First-principles data

Task: estimate the r2SCANh result for NiGa15Si8Te8 (space group C2).
Answer: net magnetic moment μ 0.0 μ_B/atom

Q: What does r2SCAN meta-GGA give for the (20-21) surface of PrPt5 (space group P6/mmm)?
A: The work function Φ is 4.4 eV.

Q: What does r2SCAN meta-GGA give for Ca2Ti3O8 (space group C2/m)?
A: The depth of the hole polaron level is 2.05 eV and the stabilisation energy of the self-trapped hole relative to the delocalised hole is 0.71 eV.

Q: What does r2SCAN meta-GGA give for a (01-12) slab of scandium chromite (ScCrO3) (space group R-3) (on: cation)?
A: The NH3 adsorption energy at a metal or metalloid cation site is -1.29 eV.

Task: estimate the r2SCAN meta-GGA result for a (1 1 6) slab of MoNb2 (space group I4/mmm).
Answer: γ_surf 2.8 J/m²

Task: estimate the r2SCAN meta-GGA result for Al2ZnW (space group I4/mmm).
Answer: bulk modulus B 165 GPa

Q: What does r2SCAN meta-GGA give for Ir3GdB2 (space group P6/mmm)?
A: The bulk modulus B is 262 GPa.

Q: What does r2SCAN meta-GGA give for inverse Heusler GaCoFe2?
A: The largest atomic magnetic moment is 2.79 Bohr magnetons, the volume magnetization μ_0M is 1.59 T, the abs(P(E_F)) is 51 % and the energy gain of the FM state over the most stable alternative spin configuration is 104 meV per magnetic atom.
Measurements on GaCoFe2 (L2_1, Fm-3m) find a saturation moment per atom of 1.27 μB.

Q: What does r2SCAN meta-GGA give for SnZr3O7 (space group P21)?
A: The cell volume per atom is 15 A^3/atom.

Q: What does DFT (PBEsol) give for IrHfGe (space group Pnma)?
A: The formation energy per atom is -0.9 eV/atom.

Q: What does DD-RSH-CAM with spin-orbit coupling give for MgLa2O2Se2 (space group Ibam)?
A: The calculated bandgap difference (lowest direct − fundamental, DD-RSH-CAM) is 0.00 eV.

Q: What does r2SCAN+U give for CrGeO4 (space group I41md)?
A: The modulus of rigidity is 137 GPa and the elastic modulus is 348 GPa.

Task: estimate the r2SCAN+rVV10 result for Ho2NBr2 (space group R-3m).
Answer: modulus of rigidity 27 GPa and elastic modulus 67 GPa

Task: estimate the r2SCAN meta-GGA result for a (1 0 1) slab of V2SrO5 (space group Pmmn).
Answer: γ_surf 0.8 J/m²

Task: estimate the r2SCAN meta-GGA result for TiMn15Ni16 (space group Fm-3m).
Answer: bulk modulus B 154 GPa

Q: What does r2SCAN meta-GGA give for a (2 0 1) slab of VTiO4 (space group C2/m)?
A: The γ_surf is 0.5 J/m².